monoclinic FeO4P in Pc by r²SCAN+U shifted to the HSE06 gap -> refractive index in the long-wavelength limit 1.64, ε∞ 2.70, refractive index n (λ = 589 nm) 1.68, Δn (long-wavelength limit) 0.021, birefringence at 589 nm 0.025, Abbe number (νd) 22; vs expt.: FeO4P (heterosite, Pnma): refractive index 1.89 (at 589 nm, middle principal value, natural mineral, may contain Mn)